ScGa2B3N6 (P3m1) was studied in DFT-PBE, where its average electron effective mass equals 1.50 m_0.